DFT results

HSE06 run on V2MoCr (space group P4/mmm), (110) facet, thickness t = 4.2 Å finished: vacuum work function = 4.6 eV
PBEsol run on TiV5 (space group C2/m), (110) surface, 3.6 Å film finished: vacuum work function = 4.1 eV
vdW-DF2 run on Hf4CN3 (space group P-3m1), (11-20) facet, thickness t = 7.9 Å finished: vacuum work function = 4.3 eV
r²SCAN run on Ba4AgIn (space group P4/mmm), (101) facet, thickness t = 7.9 Å finished: vacuum work function = 2.4 eV
HSE06 run on Ta4Ru3Al (space group P4/mmm), (110) surface, 6.3 Å film finished: vacuum work function = 4.5 eV
HISS run on Hf2MoPd (space group P4/mmm), (110) facet, thickness t = 7.0 Å finished: vacuum work function = 4.1 eV
r²SCAN run on Y5AsSb4 (space group I4/mmm), (100) facet, thickness t = 6.4 Å finished: vacuum work function = 4.0 eV
r²SCAN run on PdAl (space group P213), (110) surface, 3.4 Å film finished: vacuum work function = 4.5 eV
HSE06 run on Co2PtNi3 (space group R-3m), (0001) surface, 18.5 Å film finished: vacuum work function = 4.4 eV
r²SCAN+SOC run on Sr2Ag (space group I4/mcm), (101) surface, 13.2 Å film finished: vacuum work function = 2.5 eV
r²SCAN run on Ti4WCo3 (space group P4/mmm), (110) facet, thickness t = 10.7 Å finished: vacuum work function = 4.3 eV
PBEsol run on Ba2CoN2 (space group I4/mmm), (001) surface, 12.7 Å film finished: vacuum work function = 1.5 eV
HISS run on RhCo2Pt (space group I-4m2), (100) surface, 7.4 Å film finished: vacuum work function = 4.5 eV
HSE06 run on MgTiZn (space group P4/nmm), (100) facet, thickness t = 7.9 Å finished: vacuum work function = 3.4 eV
r²SCAN run on Y4ZnAl (space group P4/mmm), (101) surface, 10.1 Å film finished: vacuum work function = 2.9 eV
r²SCAN+rVV10 run on V4W5 (space group C2/m), (001) facet, thickness t = 19.5 Å finished: vacuum work function = 3.6 eV